First-principles data

At the r2SCANh level, Zn5HfV5BO21 (space group P1, triclinic) shows a magnetic moment per atom of 0.0 μ_B/atom.

According to DFT (r2SCAN), CsTh5Rh16Ge10As4 (space group P4/mmm, tetragonal) has a magnetic moment per atom of 0.0 μ_B/atom.